formula & symmetry & case & functional & remark & result \\
\hline
Ti3Hf3Ge2Si & P31m & neutral germanium on the titanium site, 27-atom supercell, elemental reference states & hybrid DFT (HSE06) & doubtful: it includes the strain energy of another functional's geometry & formation energy 1.46 eV \\
CoMg4 & C2/c & - & LDA+SOC & - & net magnetic moment μ 0.15 μ_B/atom \\